First-principles data

1. [MoOF(OH)₃]⁻ dissolved in water, distorted square pyramidal, doublet: ωB97M-V/SMD//B3LYP-D4 with no outer waters Mo–F Wiberg bond index 0.50, Mo–oxo Wiberg bond index 1.75, lowest Mo–OH WBI 0.67, maximum Mo–OH Wiberg bond index 0.69
2. MoO₂F(OH)₃³⁻ ion in water solution, distorted octahedral, doublet: ωB97M-V/SMD//B3LYP-D4 with no outer waters Mo–F Wiberg bond index 0.28, lowest Wiberg bond index (WBI) among the molybdenum–oxo bonds 1.33, max WBI(Mo–O_oxo) 1.51, lowest Mo–OH WBI 0.38, maximum Mo–OH Wiberg bond index 0.48